[PBEsol on HSE06 geometries] 4H-silicon carbide, carbon–silicon divacancy (V_C–V_Si), 4H polytype, charge +1, spin 3/2, on the hexagonal site of C and the hexagonal site of Si, about C3v symmetry, nucleus: C with 4 Si at 1.88 to 1.89 Å, 2.91 Å from the atom with the most spin, mean of 3 alike (remark: a state with opposed spins is lower; not HSE06's ground state; not a gapped ground state in this method): isotropic ¹³C hyperfine coupling constant = 4.54 MHz, axial component b of the carbon-13 hyperfine tensor (A∥ = a + 2b) = 1.79 MHz, local spin population from Voronoi analysis = 0.050 electrons
[r2SCAN on HSE06 geometries] carbon (C) (Fd-3m, #227), substitutional Cu (Cu_C), charge 0, spin 3/2, about Td symmetry, nucleus: C with 4 C at 1.53 to 1.55 Å, 3.92 Å from the atom with the most spin, mean of 12 alike (remark: in a test radical the isotropic part was over 25% off the all-electron value): isotropic ¹³C hyperfine coupling constant = 9.99 MHz, axial component b of the carbon-13 hyperfine tensor (A∥ = a + 2b) = 1.59 MHz